| Compound | System | Theory | Remark | Result |
|---|---|---|---|---|
| amorphous In-Zn-O with In:Zn = 1:3 | H on metal at an O vacancy holding one H (charge +1) | HSE06 on r²SCAN geometries | such values missed their lab check, which had only other elements; a learned potential made the glass; some sites aren't minima in HSE06; some sites include a lasting rearrangement of the glass | ²H quadrupole coupling constant magnitude C_Q averaged over the 8 sites where the ²H bonds to 2 Zn 0.052 MHz |
| amorphous oxide with a metal composition of In:Ga:Zn = 1:2:1 | hydroxyl's H at interstitial H (charge +1) | r2SCAN meta-GGA | such values missed their lab check, which had only other elements; a learned potential made the glass; some sites include a lasting rearrangement of the glass | average absolute value of C_Q(²H) across the 3 O–H sites whose O has 2 In and 1 Zn bonded neighbors 0.265 MHz; average absolute value of C_Q(²H) across the 5 O–H sites whose O has 1 In and 1 Ga bonded neighbors 0.203 MHz; size of the quadrupole coupling C_Q of ²H (mean over the 3 sites where its O is bonded to 1 In, 1 Ga and 1 Zn) 0.217 MHz |
| amorphous In-Ga oxide (In:Ga = 1:1) | H on metal at an O vacancy holding one H (charge -1; with two electrons trapped on metals) | LAK on r²SCAN geometries | such values missed their lab check, which had only other elements; a learned potential made the glass; some sites may ionize in a larger cell; some sites aren't minima in HSE06; some sites include a lasting rearrangement of the glass; most sites are probably less stable than at charge +1 | ²H nuclear quadrupole coupling constant C_Q (mean absolute value, 33 sites) 0.069 MHz; ²H C_Q magnitude (min. of 33 sites) 0.045 MHz; largest absolute ²H quadrupole coupling constant C_Q among 33 sites 0.097 MHz; spread (1 s.d.) in the absolute value of the nuclear quadrupole coupling constant C_Q of ²H among 33 sites 0.017 MHz; ²H quadrupole coupling constant magnitude C_Q averaged over the 3 sites where the ²H bonds to 1 Ga 0.081 MHz; ²H quadrupole coupling constant magnitude C_Q averaged over the 6 sites where the ²H bonds to 1 In 0.053 MHz |
| amorphous oxide with a metal composition of In:Ga:Zn = 3:2:1 | H on metal at an O vacancy holding two H (charge +2) | LAK on r²SCAN geometries | such values missed their lab check, which had only other elements; a learned potential made the glass | ²H nuclear quadrupole coupling constant C_Q (mean absolute value, 8 sites) 0.066 MHz; ²H C_Q magnitude (min. of 8 sites) 0.021 MHz; largest absolute ²H quadrupole coupling constant C_Q among 8 sites 0.094 MHz; spread (1 s.d.) in the absolute value of the nuclear quadrupole coupling constant C_Q of ²H among 8 sites 0.021 MHz |